At the rev-vdW-DF2 level, the bond-breaking step Si2H6* → SiH3SiH2* + H* on bromine-precovered molybdenum (110), 3.6 Br nm⁻² (1.12 nm² cell) (remark: this method missed its lab check on clean surfaces' barriers; a reactant or product has no intact minimum; further bonds break past the saddle) shows an apparent activation barrier, referenced to the gas-phase reactant of -3.78 eV. At the rev-vdW-DF2 level, the reaction NH3* → NH2* + H* on Ru(0001) precovered with 1.9 chd per nm² (1.59 nm² cell, chd: 1,3-cyclohexadiene) (remark: this method missed its lab check on clean surfaces' barriers; any barrier to entering the layer is left out) shows an apparent activation barrier, referenced to the gas-phase reactant of 0.21 eV. According to RPBE//rev-vdW-DF2, the surface reaction CH3OH_ads → CH2OH_ads + H_ads on Rh(111) with 6.0 × 10¹⁴ cm⁻² of preadsorbed CO (1.01 nm² cell) (remark: any barrier to entering the layer is left out) has an apparent activation barrier, referenced to the gas-phase reactant of 0.65 eV. According to optB88-vdW//rev-vdW-DF2, loss of one Cl atom from adsorbed SiClI3 to the surface, forming SiI3* and Cl*, on Si-terminated MoSi2(112) in the tetragonal phase (remark: the same calculation in rev-vdW-DF2 missed its lab check; the barrier may be far too high, as the path may not begin at the reactant's lowest pose; DFT didn't follow the whole path; an earlier saddle may be higher) has an apparent activation barrier, referenced to the gas-phase reactant of -1.27 eV.